DFT results

crystal & space group & case & method & result \\
\hline
Ba2CuO2F2 & I4/mmm, No. 139 & - & PBEsol+DMFT & largest paramagnetic-state d-shell local moment at long times 0.779 μ_B; largest equal-time local magnetic moment of any d shell 0.910 μ_B \\
FePt2Ni & P4/mmm, No. 123 & +1% biaxial strain in the (001) plane, other dimensions held & PBEsol+DMFT & largest paramagnetic-state d-shell local moment at long times 2.855 μ_B; largest equal-time local magnetic moment of any d shell 3.010 μ_B \\
β-Co2As2O7 & C2/m & - & PBEsol+DMFT & largest paramagnetic-state d-shell local moment at long times 2.920 μ_B; largest equal-time local magnetic moment of any d shell 2.936 μ_B \\
La2NiPtBi2 & P-4m2, No. 115 & - & PBEsol+DMFT & largest paramagnetic-state d-shell local moment at long times 0.000 μ_B; largest equal-time local magnetic moment of any d shell 0.959 μ_B \\
Pd2P & Fm-3m, No. 225 & - & PBEsol+DMFT & largest paramagnetic-state d-shell local moment at long times 0.007 μ_B; largest equal-time local magnetic moment of any d shell 0.801 μ_B; mass enhancement m*/m 1.045 \\
α-V2O5 & Pmmn, No. 59 & - & PBEsol+DMFT & largest paramagnetic-state d-shell local moment at long times 0.000 μ_B; largest equal-time local magnetic moment of any d shell 1.462 μ_B \\
TaAgCo4 & F-43m, No. 216 & on the lattice of TaRhCo4 & PBEsol+DMFT & largest paramagnetic-state d-shell local moment at long times 0.393 μ_B; largest equal-time local magnetic moment of any d shell 1.477 μ_B; mass enhancement m*/m 1.664 \\
Pd4Ge & P2/m & - & PBEsol+DMFT & largest paramagnetic-state d-shell local moment at long times 0.019 μ_B; largest equal-time local magnetic moment of any d shell 0.701 μ_B; mass enhancement m*/m 1.040 \\
TiHfSb & I4/mmm, No. 139 & - & PBEsol+DMFT & largest paramagnetic-state d-shell local moment at long times 0.377 μ_B; largest equal-time local magnetic moment of any d shell 1.716 μ_B; mass enhancement m*/m 1.244 \\
CoRuAg & I4mm, No. 107 & - & PBEsol+DMFT & largest paramagnetic-state d-shell local moment at long times 0.664 μ_B; largest equal-time local magnetic moment of any d shell 1.619 μ_B; mass enhancement m*/m 1.826 \\
WMoC2 & Pmm2, No. 25 & - & PBEsol+DMFT & largest paramagnetic-state d-shell local moment at long times 0.000 μ_B; largest equal-time local magnetic moment of any d shell 1.701 μ_B; mass enhancement m*/m 1.031 \\
W2Mo2Al3Pt & Cmm2, No. 35 & - & PBEsol+DMFT & largest paramagnetic-state d-shell local moment at long times 0.109 μ_B; largest equal-time local magnetic moment of any d shell 1.718 μ_B; mass enhancement m*/m 1.049 \\
ε-TiO & - & - & PBEsol+DMFT & largest paramagnetic-state d-shell local moment at long times 0.080 μ_B; largest equal-time local magnetic moment of any d shell 1.476 μ_B; mass enhancement m*/m 1.214 \\
B20 RhSi & P213, No. 198 & - & PBEsol+DMFT & largest paramagnetic-state d-shell local moment at long times 0.000 μ_B; largest equal-time local magnetic moment of any d shell 1.160 μ_B; mass enhancement m*/m 1.064 \\
MoIrAl & Imma, No. 74 & - & PBEsol+DMFT & largest paramagnetic-state d-shell local moment at long times 0.125 μ_B; largest equal-time local magnetic moment of any d shell 1.764 μ_B; mass enhancement m*/m 1.076 \\
HfZrNi4Al2 & P-6m2, No. 187 & - & PBEsol+DMFT & largest paramagnetic-state d-shell local moment at long times 0.045 μ_B; largest equal-time local magnetic moment of any d shell 1.011 μ_B; mass enhancement m*/m 1.106 \\
MnFe2Co3 & P4/mmm & -2.4% biaxial strain in the (110) plane & PBEsol+DMFT & largest paramagnetic-state d-shell local moment at long times 3.267 μ_B; largest equal-time local magnetic moment of any d shell 3.490 μ_B \\
WCuIrRh & I-4m2, No. 119 & - & PBEsol+DMFT & largest paramagnetic-state d-shell local moment at long times 0.000 μ_B; largest equal-time local magnetic moment of any d shell 1.233 μ_B; mass enhancement m*/m 1.032 \\
TiAuGa & F-43m, No. 216 & on the lattice of HfAuGa & PBEsol+DMFT & largest paramagnetic-state d-shell local moment at long times 0.025 μ_B; largest equal-time local magnetic moment of any d shell 1.640 μ_B \\
hexagonal MoSi2 & - & - & PBEsol+DMFT & largest paramagnetic-state d-shell local moment at long times 0.054 μ_B; largest equal-time local magnetic moment of any d shell 1.677 μ_B \\
eta-Mn3N2 & I4/mmm, No. 139 & +3% biaxial strain in the (001) plane & PBEsol+DMFT & largest paramagnetic-state d-shell local moment at long times 4.371 μ_B; largest equal-time local magnetic moment of any d shell 4.451 μ_B \\
LaNiSb2 & P4/nmm, No. 129 & +1% biaxial strain in the (110) plane & PBEsol+DMFT & largest paramagnetic-state d-shell local moment at long times 0.077 μ_B; largest equal-time local magnetic moment of any d shell 0.955 μ_B; mass enhancement m*/m 1.203 \\
Fe2Pd4CuPt & Cmmm, No. 65 & at 12 GPa & PBEsol+DMFT & largest paramagnetic-state d-shell local moment at long times 2.933 μ_B; largest equal-time local magnetic moment of any d shell 3.048 μ_B \\
Ti4CuAg & P4/mmm, No. 123 & - & PBEsol+DMFT & largest paramagnetic-state d-shell local moment at long times 0.112 μ_B; largest equal-time local magnetic moment of any d shell 1.683 μ_B; mass enhancement m*/m 1.154 \\
ilmenite-type LiNbO3 & R-3, No. 148 & - & PBEsol+DMFT & largest paramagnetic-state d-shell local moment at long times 0.027 μ_B; largest equal-time local magnetic moment of any d shell 1.367 μ_B \\
Fe4Al3 & I4/mmm, No. 139 & - & PBEsol+DMFT & largest paramagnetic-state d-shell local moment at long times 1.559 μ_B; largest equal-time local magnetic moment of any d shell 2.210 μ_B; mass enhancement m*/m 3.676 \\
LaNi2Si & R-3m, No. 166 & - & PBEsol+DMFT & largest paramagnetic-state d-shell local moment at long times 0.058 μ_B; largest equal-time local magnetic moment of any d shell 0.990 μ_B; mass enhancement m*/m 1.169 \\
TiIrCoAl & F-43m, No. 216 & on the lattice of HfIrCoAl & PBEsol+DMFT & largest paramagnetic-state d-shell local moment at long times 0.858 μ_B; largest equal-time local magnetic moment of any d shell 1.577 μ_B; mass enhancement m*/m 2.659 \\
Rb2MoOBr5 & I4mm, No. 107 & - & PBEsol+DMFT & largest paramagnetic-state d-shell local moment at long times 0.939 μ_B; largest equal-time local magnetic moment of any d shell 1.764 μ_B \\
TiAgGa & P4/nmm, No. 129 & - & PBEsol+DMFT & largest paramagnetic-state d-shell local moment at long times 0.241 μ_B; largest equal-time local magnetic moment of any d shell 1.663 μ_B; mass enhancement m*/m 1.220 \\
HfTi2InC & P4/mmm & - & PBEsol+DMFT & largest paramagnetic-state d-shell local moment at long times 0.242 μ_B; largest equal-time local magnetic moment of any d shell 1.611 μ_B; mass enhancement m*/m 1.249 \\
Sc2Ni2Zn & Immm, No. 71 & - & PBEsol+DMFT & largest paramagnetic-state d-shell local moment at long times 0.000 μ_B; largest equal-time local magnetic moment of any d shell 0.987 μ_B; mass enhancement m*/m 1.079 \\